r²SCAN+rVV10 predicts that an individual molybdenum adatom on a two-monolayer pseudomorphic niobium film on Ta(110) (remark: the added element's arrangement is assumed) has a distance to the nearest Nb atom (at the easiest hop's saddle) of 2.35 Å, a height above the clean surface's outermost atom (at the easiest hop's saddle) of 1.73 Å, a Bader charge (at the easiest hop's saddle) of -0.43 e and a magnitude of its Hirshfeld spin moment (at the easiest hop's saddle) of 0.00 μB.